1. ZrSiO4 [I41/amd], P on Si's site next to P on Si's site: HSE (remark: some electrons of P_Si–P_Si(-4) may be the host's own; P_Si–P_Si(-4) may not be converged) total magnetisation (charge state -4) 0 μB